* hexagonal PtBaSb (P63/mmc, hexagonal): r2SCAN+rVV10 energy above the convex hull of competing phases 7 meV per atom, DOS at the Fermi level 0.90 per eV per atom